* WMoS4, neutral missing Mo atom in a sheet, 24-atom cell: HSEsol conduction band minimum below the vacuum level 5.6 eV
* Sc2RuAl3 (space group P6_3/mmc): HSE electronic density of states near the Fermi level (within about 0.4 eV) 0.448 states/eV per atom
* Cd5Zn3S7Se (space group P3m1), Cl substituting for S (site 5 of 7), 1 in 21: r²SCAN substitution energy E_sub 1.1 eV
* Mg5In (space group Amm2), (100) surface, 9.7 Å film: HSE (remark: doubtful: it includes the strain energy of another functional's geometry) E_surf 0.7 J m-2
* chalcopyrite CuInS2 (space group I-42d), Bi substituting for Cu, 1 in 8: LC-ωPBE calculated largest eigenvalue gap in the neighborhood of the Fermi level 5.458 eV, calculated gap between the highest occupied and lowest unoccupied levels 5.458 eV; vs experimental value: undoped CuInS2 (I-42d): band gap 1.57 eV
* Nb4IrRhAl6 (space group P-3m1): PET-OMat-S (machine-learned potential) heat of formation -0.6 eV/atom
* SnSi2Ge3C2 (space group Pmm2): GGA-PBEsol heat of formation 0.5 eV/atom
* CoNi2Au3Sn6 (space group C2/m), (100) surface, 12.7 Å film: HSE03 electronic density of states near the Fermi level (within about 0.2 eV) 0.469 states/eV per atom
* In4As3Sb (space group Pmm2), S replacing As (site 2 of 2), 1 in 12: r2SCAN+SOC (remark: doubtful) substitution energy E_sub -0.2 eV
* lanthanum oxyorthosilicate (space group P2_1/c), Ba replacing La (7-fold site), 1 in 8: HSE substitution energy E_sub 4.7 eV
* NbPd2Al (space group P4/mmm), Ge replacing Al, 1 in 8: MS-B86bl (remark: doubtful: it includes the strain energy of another functional's geometry) substitution energy E_sub 1.3 eV
* Ti2SnN (space group P63/mmc), (11-20) surface, 6.3 Å film: GGA-PBEsol electronic density of states near the Fermi level (within about 0.2 eV) 0.531 states/eV per atom
* Sc2Mn2CSi2 (space group I4/mmm): SOGGA11 electronic density of states near the Fermi level (within about 0.4 eV) 0.884 states/eV per atom, spin polarization near EF -1.70 %, maximum atom-resolved spin moment 0.528 μ_B
* Hf3Co4Ge2Si2 (space group C2/m), Y replacing Hf (6-fold site), 1 in 9: MACE-MPA-0 (machine-learned potential) substitution energy E_sub -0.1 eV
* (10-11) BaCu4P2 surface (space group R-3m), 6.9 Å film: r2SCAN+SOC (remark: doubtful: the cells may differ in a second way, such as a distortion that only some of them made, so their differences needn't come from the stated change) E_surf 0.8 J m-2
* SnSiGe2 (space group Pmm2), neutral missing Ge atom (site 3 of 6), 32-atom cell: SCAN (remark: doubtful) total magnetic moment per cell 0.000 μ_B